Simulation summary

With r²SCAN+rVV10, we obtain for the etch step (*O)SiF3 + HCl(g) → *OH + SiClF3(g) (HCl breaking the last Si-O back bond; once the site has reacted with 1 HF) on α-quartz SiO2(0001) with 9.7 F per nm² (1.44 nm² cell) (remark: one edge is a state of the slab's back) a slab valence band maximum (VBM) including surface states, relative to vacuum, before reaction of -9.24 eV, a lowest unoccupied orbital energy of the initial slab on the absolute vacuum scale of -2.67 eV and an E$_{HOMO}$ − E$_{vac}$ of the slab (after the step, any gaseous product desorbed) of -8.91 eV.